When alpha-CsSb is calculated with perturbation theory (r²SCAN), the electronic permittivity, as AMSET was given it is 6.8.